amorphous In-Ga-O with In:Ga = 2:1, O atom (bonded to 3 In; to 3 In and 1 Ga without the defect; 3.16 Å from the defect) at an O vacancy holding one H (charge -1; as H on metal; the missing O was bonded to 1 In and 2 Ga; nearest metals Ga at 1.7 Å, Ga at 1.9 Å, In at 1.9 Å, In at 3.2 Å and In at 3.3 Å); HSE06 on r²SCAN geometries (remark: such values missed their lab check; a learned potential made the glass; it may ionize in a larger cell; metals trap two of the electrons, and in HSE06 such forms are almost never as stable as charge +1); ¹⁷O NMR quadrupolar coupling parameter C_Q: 3.97 MHz
amorphous In-Ga-O with In:Ga = 1:5, O atom (bonded to 3 Ga; 1.46 Å from the defect) at an O vacancy (charge +2; the missing O was bonded to 3 Ga; nearest metals Ga at 1.7 Å, Ga at 2.1 Å, Ga at 2.2 Å, Ga at 2.5 Å and Ga at 3.3 Å); r2SCAN meta-GGA (remark: such values missed their lab check; a learned potential made the glass); ¹⁷O NMR quadrupolar coupling parameter C_Q: 5.72 MHz; EFG asymmetry parameter η: 0.57
amorphous In-Ga-Zn oxide (In:Ga:Zn = 3:2:1), O atom (bonded to 4 In; 3.76 Å from the defect) at an O vacancy with two H 2.1 and 4.1 Å away (charge +2; as one H on metal and a hydroxyl; the missing O was bonded to 1 In and 2 Ga; the metals nearest to the vacant site are Ga at 2.4 Å, In at 2.5 Å, Ga at 2.6 Å, In at 3.2 Å and In at 3.3 Å); HSE06 on r²SCAN geometries (remark: such values missed their lab check; a learned potential made the glass); ¹⁷O NMR quadrupolar coupling parameter C_Q: 3.58 MHz
amorphous Ga2O3, O atom (bonded to 2 Ga at 1.76 to 1.78 Å), defect-free, quenched sample 5; HSE06 on r²SCAN geometries (remark: such values missed their lab check; a learned potential made the glass); ¹⁷O NMR quadrupolar coupling parameter C_Q: -6.49 MHz
amorphous In-Zn-O with In:Zn = 2:1, O atom (bonded to 1 In and 3 Zn; 3.41 Å from the defect) at interstitial H (charge -1; as H on metal; nearest metals Zn at 1.7 Å, In at 1.9 Å, In at 2.7 Å, In at 3.1 Å and In at 3.2 Å); LAK on r²SCAN geometries (remark: such values missed their lab check; a learned potential made the glass; usually not the lowest form at this charge); ¹⁷O NMR quadrupolar coupling parameter C_Q: 1.89 MHz
a-In–Ga–Zn–O with cation ratio In:Ga:Zn = 2:1:2, O atom (neighbours Ga at 1.87 Å (which has 4 O), In at 2.08 Å (5 O), In at 2.19 Å (6 O); 3.76 Å from the defect) at an O vacancy (charge 0; the missing O was bonded to 2 In, 1 Ga and 1 Zn; nearest metals Zn at 1.5 Å, Ga at 1.6 Å, In at 2.7 Å, In at 2.7 Å and Zn at 3.2 Å); r2SCAN meta-GGA (remark: such values missed their lab check; a learned potential made the glass); ¹⁷O NMR quadrupolar coupling parameter C_Q: 3.85 MHz; EFG asymmetry parameter η: 0.32
a-InGaZnO4 (cooling rate 270 K/ps), O atom (bonded to 3 In and 1 Ga; 3.49 Å from the defect) at an O vacancy with one H 3.0 Å away (charge -1; as H on metal; the missing O was bonded to 1 In, 1 Ga and 1 Zn; the metals nearest to the vacant site are Zn at 1.6 Å, In at 2.0 Å, Ga at 2.5 Å, Zn at 3.1 Å and Zn at 3.5 Å); HSE06 on r²SCAN geometries (remark: such values missed their lab check; a learned potential made the glass; it may ionize in a larger cell; metals trap two of the electrons, and in HSE06 such forms are almost never as stable as charge +1; includes a lasting rearrangement of the glass); ¹⁷O NMR quadrupolar coupling parameter C_Q: 3.56 MHz
amorphous Ga-Zn-O with Ga:Zn = 1:5, O atom (bonded to 2 Ga and 1 Zn; 3.52 Å from the defect) at an O vacancy holding one H (charge +1; as H on metal; the missing O was bonded to 1 Ga and 3 Zn; nearest metals Ga at 1.8 Å, Zn at 2.1 Å, Zn at 2.6 Å, Zn at 2.8 Å and Ga at 3.2 Å); LAK on r²SCAN geometries (remark: such values missed their lab check; a learned potential made the glass); ¹⁷O NMR quadrupolar coupling parameter C_Q: 5.15 MHz